DFT results

the aqueous cleavage of the Ge-S bond of Ge(OH)3-SGeH3 (a cluster model of sulfur-passivated germanium) by OH⁻, 3 further explicit waters, etchant at 1 mol/L, associative path by ωB97M-V/SMD//B3LYP-D4 (remark: this method missed its lab check) -> Gibbs free energy of activation ΔG‡ at 25 °C for the greatest climb from the reactants or any previously reached minimum 42.4 kJ/mol, log10 of the pseudo-first-order Eyring rate constant per bond in s⁻¹ at 25 °C and 1 mol/L etchant 5.4, decimal logarithm of the second-order Eyring rate coefficient per bond in dm³ mol⁻¹ s⁻¹ at 25 °C and infinite dilution 7.3
slab model of the tetragonal Hf0.5Zr0.5O2 (100) surface (P42/nmc, free-standing, 8 cation layers), indexed on a 3.6 × 3.6 × 5.2 Å cell, Hf and Zr in alternate planes, with 3 × (O replaced by NH) on each face per 37 Å² cell by one-shot HSE06 on r2SCAN+rVV10 orbitals and geometries (remark: not checked against measurements; it may have no barrier to the lower form; sensitive to the arrangement of H; only metastable; the k-mesh can miss a band edge) -> average bulk-based EA of the two surfaces 0.18 eV